tetragonal Be2Pt (#139) by GGA-PBEsol → mass density 11.46 g/cm3, DOS at EF 0.44 per eV per atom
tetragonal NbKO2F (#123) by r2SCAN+rVV10 → volume per atom 13.5 Å3/atom
tetragonal Ga2TeS2 (#109) by r2SCAN+rVV10 → CBM effective mass 0.43 m₀
trigonal Mo2LuCsO8 (#164) by r2SCAN, of the electrons alone, at long wavelengths → refractive index 1.682, optical birefringence 0.059